Calculations on PdCo3GeSi3 [Pm] with SevenNet-l3i5 (machine-learned potential) (remark: doubtful: it relaxed to a cell whose proportions differ from the given one's by over 8%) yield a lowest zone-center optical phonon frequency (negative if imaginary) of 100.8 cm^-1.